First-principles data

- amorphous InGaZnO_x (In/Ga/Zn molar ratio 2/3/1), In atom (neighbours O at 2.09, 2.12, 2.18, 2.19 and 2.26 Å; nearest metal Ga at 3.09 Å; 4.0 Å from the defect) at an O vacancy (charge +1; the missing O was bonded to 1 In, 2 Ga and 1 Zn; nearest metals Ga at 1.8 Å, Ga at 2.3 Å, In at 2.3 Å, Zn at 2.8 Å and Ga at 3.4 Å): LAK on r2SCAN geometries (remark: not checked against measurements; a learned potential made the glass; the isotropic part lacks core polarization; this form is never the stable one in HSE06) isotropic ¹¹⁵In HFCC 36.5 MHz, ¹¹⁵In A-tensor principal value (smallest by absolute value) 36.1 MHz, principal ¹¹⁵In hyperfine coupling constant of intermediate magnitude 36.4 MHz, principal value of A(¹¹⁵In) with the largest magnitude 37.1 MHz
- a-InGaZnO4, In atom (neighbours O at 2.09, 2.17, 2.19, 2.20, 2.33 and 2.60 Å; nearest metal Ga at 3.13 Å; 4.62 Å from the defect) at an O vacancy (charge +1; the missing O was bonded to 1 In, 1 Ga and 2 Zn; nearest metals Ga at 1.8 Å, Zn at 2.1 Å, Zn at 2.1 Å, In at 2.7 Å and In at 3.2 Å): LAK on r2SCAN geometries (remark: not checked against measurements; a learned potential made the glass; the isotropic part lacks core polarization; this form is never the stable one in HSE06) isotropic ¹¹⁵In HFCC 36.6 MHz, ¹¹⁵In A-tensor principal value (smallest by absolute value) 35.2 MHz, principal ¹¹⁵In hyperfine coupling constant of intermediate magnitude 35.4 MHz, principal value of A(¹¹⁵In) with the largest magnitude 39.1 MHz